compound  system  theory  remark  onset of the O K-edge absorption (where the cross-section reaches 0.25 Mb) [eV]  centroid of the O K-edge absorption (over 528 to 548 eV) [eV]  peak energy of the O K-edge absorption (1st of 2 peaks) [eV]  peak energy of the O K-edge absorption (2nd of 2 peaks) [eV]
amorphous InGaZnO4  O atom (neighbours Ga at 1.89 Å (which has 4 O), Zn at 1.96 Å (4 O), Zn at 1.99 Å (4 O), Zn at 2.00 Å (4 O)), defect-free, quenched sample 6, 1 eV broadening, energy scale calibrated to ZnO's measured peak  LAK with a full core hole on r2SCAN geometries  such values missed their lab check; a learned potential made the glass  533.02  538.69  535.5  543.9